When Ta (110) bonded to ZrN (110) is calculated with r2SCAN+rVV10, the ideal work of separation is 4.09 J/m2, the min(W_sep, 2γ_metal) is 4.09 J/m2, the contact angle (CA) is 65 deg and the equilibrium interface separation deq is 2.31 angstrom.

When NiAl (110) bonded to polar orthorhombic hafnia-structured ZrO₂ (110) is calculated with r2SCAN+rVV10 (remark: this method failed a lab check: a work of adhesion's change between two substrates), the ideal work of separation is 1.68 J/m2, the min(W_sep, 2γ_metal) is 1.68 J/m2 and the contact angle (CA) is 99 deg.

When trigonal HfSe₂ (0001) covered by monoclinic NbSb₂ (101̄) is calculated with r2SCAN+rVV10 (remark: this method failed a lab check: work of separation), the ideal work of separation is 0.28 J/m2.

We ran r2SCAN+rVV10 on Pm-3m Fe4N(110) on P3121 Te(10-10) (remark: this method failed a lab check: work of separation) and found that its ideal work of separation is 2.44 J/m2.